Crystal; Case; Theory; Remark; Result
CH₃C(O)NC on Ir(111); -; optB88-vdW//rev-vdW-DF2; the same calculation in rev-vdW-DF2 missed its lab check; formation energy (against CH4(g), NH3(g), H2O(g) and H2(g)) 3.28 eV
O vacancy near the interface of SiO₂ on Si₀.₅Ge₀.₅(001) strained to Si; 0.1 Å into the Si0.5Ge0.5 from interface 2, at a site bonded to 2 Si, Fermi level at the VBM of Si0.5Ge0.5, against O2 molecules; HISS; "one site in one model; not checked against measurements"; formation energy (charge 0) 5.68 eV
nitrogen vacancy (V_N) in the vicinity of the Al₂O₃/Al₀.₂₅Ga₀.₇₅N(0001) interface; 1.5 Å into the Al0.25Ga0.75N from interface 1, the Ga face, (0001), of Al0.25Ga0.75N against Al2O3, at a site bonded to 1 Al + 3 Ga, Fermi level at the VBM of Al0.25Ga0.75N, against N2 molecules; HISS; "one site in one model; not checked against measurements"; "formation energy (charge 0) 4.93 eV; formation energy (charge -1) 8.81 eV; formation energy (charge -2) 13.69 eV; formation energy (charge -3) 18.59 eV"
CHC(O)O on Ru(101̄5); -; rev-vdW-DF2; this method missed its lab check; formation energy (against CH4(g), H2O(g) and H2(g)) 1.73 eV
SiCl2CH2CHCH2 adsorbed on Si-terminated CoSi2(111); -; rev-vdW-DF2; this method missed its lab check; formation energy (against CH4(g), SiH4(g), HCl(g) and H2(g)) -0.24 eV
CHCHO on Pt(111); -; RPBE//rev-vdW-DF2; the same calculation in rev-vdW-DF2 missed its lab check; formation energy (against CH4(g), H2O(g) and H2(g)) 3.54 eV
fluorine interstitial in melt-quenched amorphous InGaZnO₄ (3 K/ps); at a site where it rests at charge -1 as a fluoride ion, with F bonded to Ga at 1.99 Å, In at 2.19 Å, Fermi level at the conduction band minimum, against ½F2; DFT (r2SCAN); "a learned potential made the glass; not checked against measurements; one site in one model"; formation energy (charge -1) -3.55 eV
cyclo[CH2CH2CH2CH2CH] adsorbed on Si-terminated C49-TiSi2(021) (axes a < c < b); -; RPBE//rev-vdW-DF2; the same calculation in rev-vdW-DF2 missed its lab check; formation energy (against CH4(g) and H2(g)) 4.56 eV
interstitial O₂ in amorphous Ga-Zn-O (Ga:Zn = 1:5); at a site beside a void where it rests at charge 0 as a triplet O2 molecule, with O bonded to no metal, and O bonded to Zn at 2.38 Å, Fermi level at the conduction band minimum, against O2 gas; HISS; "a learned potential made the glass; not checked against measurements, and a related check on crystals missed; without dispersion; one site in one model; includes a lasting rearrangement of the glass"; formation energy (charge -2) -2.24 eV
Cl_i defect in amorphous In-Zn oxide, cation ratio In:Zn = 1:1; at a site where it rests at charge -1 as a chloride ion, with Cl bonded to Zn at 2.33 Å, Zn at 2.48 Å, Zn at 2.48 Å, In at 2.90 Å, Fermi level at the conduction band minimum, against ½Cl2; hybrid DFT (HSE06); "a learned potential made the glass; not checked against measurements; one site in one model; includes a lasting rearrangement of the glass"; formation energy (charge -1) -0.03 eV
O vacancy close to the interface of polar 4H-SiC surfaces with nitrided SiO₂; 2.0 Å into the amorphous SiO2 from interface 1, the Si face, (0001), of 4H-SiC against nitrided SiO2, at a site bonded to 2 Si, Fermi level at the VBM of 4H-SiC, against O2 molecules; hybrid DFT (HSE06); "one site in one model; not checked against measurements"; formation energy (charge 0) 5.70 eV
PtCl(CO) adsorbed on Si-terminated PtSi(011) (axes b < a < c); -; r²SCAN+rVV10//rev-vdW-DF2; the same calculation in rev-vdW-DF2 missed its lab check; formation energy (against Pt(s), CH4(g), H2O(g), HCl(g) and H2(g)) 0.33 eV
Ni(dmap) adsorbed on Si-terminated NiSi2(111); dmap: 1-dimethylamino-2-propoxide; r²SCAN+rVV10//rev-vdW-DF2; the same calculation in rev-vdW-DF2 missed its lab check; formation energy (against Ni(s), CH4(g), H2O(g), NH3(g) and H2(g)) 2.54 eV
interstitial H near the interface of Si₀.₇₅Ge₀.₂₅ on Si(001) with the Si₀.₇₅Ge₀.₂₅ coherently strained; 8.3 Å into the Si0.75Ge0.25 from interface 1, bonded to 2 Si at charge +1, bonded to 1 Si at charge -1, Fermi level at the VBM of Si0.75Ge0.25, against H2 molecules; DFT (r2SCAN); "one site in one model; not checked against measurements"; "formation energy (charge +1) 1.29 eV; formation energy (charge 0) 1.70 eV; formation energy (charge -1) 1.79 eV"
substitutional F on the O site in amorphous In-Zn-O (In:Zn = 5:1); at an O site originally bonded to Zn at 1.86 Å, Zn at 1.98 Å, In at 2.04 Å, Fermi level at the conduction band minimum, against ½F2 and ½O2; DD-PBE0; "a learned potential made the glass; not checked against measurements; one site in one model; the ion has left its site, so it's more like an interstitial near a neutral vacancy; includes a lasting rearrangement of the glass"; formation energy (charge -1) -0.57 eV
O interstitial in amorphous In-Ga-Zn-O (In:Ga:Zn = 2:1:2); at a site where it rests at charge 0 as a peroxide ion, with O bonded to Ga at 2.05 Å, In at 2.24 Å, and O bonded to Ga at 1.91 Å, In at 2.21 Å, Fermi level at the conduction band minimum, against ½O2; HSE06 (relaxed in HSE06); "a learned potential made the glass; not checked against measurements, and a related check on crystals missed; one site in one model"; "formation energy (charge 0) 1.06 eV; formation energy (charge -1) 0.55 eV; formation energy (charge -2) -0.41 eV"
interstitial O in amorphous In-Ga oxide (In:Ga = 2:1); at a site where it rests at charge 0 as a peroxide ion, with O bonded to In at 2.26 Å, In at 2.35 Å, and O bonded to Ga at 1.93 Å, In at 2.21 Å, In at 2.40 Å, Fermi level at the conduction band minimum, against ½O2; DFT (r2SCAN); "a learned potential made the glass; not checked against measurements, and a related check on crystals missed; a single hole may be bound too weakly; one site in one model"; formation energy (charge -1) -0.05 eV
Cl interstitial in amorphous In-Ga-Zn-O (In:Ga:Zn = 2:1:1); at a site where it rests at charge -1 as a chloride ion, with Cl bonded to In at 2.42 Å, Ga at 2.61 Å, Fermi level at the conduction band minimum, against ½Cl2; DD-PBE0; "a learned potential made the glass; not checked against measurements; one site in one model"; formation energy (charge -1) -1.23 eV
F_O defect in a-In-Ga-Zn-O with a cation ratio of In:Ga:Zn = 5:1:3; at an O site originally bonded to In at 2.07 Å, Zn at 2.15 Å, In at 2.23 Å, In at 2.34 Å, Fermi level at the conduction band minimum, against ½F2 and ½O2; HISS; "a learned potential made the glass; not checked against measurements; one site in one model; may include the glass's own relaxation"; formation energy (charge +1) -1.51 eV
peroxide center from intrinsic hole trapping (q = +2) in amorphous indium-gallium-zinc oxide with a metal atom ratio of 4:1:1; on atoms within a few Å of an O site at the top of the valence band, originally bonded to Ga at 1.83 Å, Zn at 1.94 Å, Zn at 2.10 Å, In at 2.17 Å, Fermi level at the conduction band minimum, against the perfect film; HSE06 (relaxed in HSE06); "a learned potential made the glass; not checked against measurements, and a related check on crystals missed; one site in one model"; formation energy (charge +2) 2.67 eV
RuF adsorbed on Ru/Si-terminated CsCl-type RuSi(110); -; r²SCAN+rVV10//rev-vdW-DF2; the same calculation in rev-vdW-DF2 missed its lab check; formation energy (against Ru(s), HF(g) and H2(g)) 0.77 eV
substitutional F on the O site in amorphous In-Ga-O (In:Ga = 1:1); at an O site originally bonded to Ga at 1.83 Å, In at 2.09 Å, In at 2.10 Å, Fermi level at the conduction band minimum, against ½F2 and ½O2; DFT (r2SCAN); "a learned potential made the glass; not checked against measurements; one site in one model; in a larger cell the conduction band may take its electrons; the ion has left its site, so it's more like an interstitial near a neutral vacancy"; formation energy (charge -1) 0.86 eV
SiClN(C(CH3)(NCH(CH3)2))(CH(CH3)2) adsorbed on Ni-terminated δ-Ni2Si(100) (axes b < a < c); -; RPBE//rev-vdW-DF2; the same calculation in rev-vdW-DF2 missed its lab check; formation energy (against CH4(g), NH3(g), SiH4(g), HCl(g) and H2(g)) 6.97 eV
CH2NC(CH3)NC adsorbed on Rh(111); -; r²SCAN+rVV10//rev-vdW-DF2; "the same calculation in rev-vdW-DF2 missed its lab check; the slab's lower magnetic state isn't used"; formation energy (against CH4(g), NH3(g) and H2(g)) 4.73 eV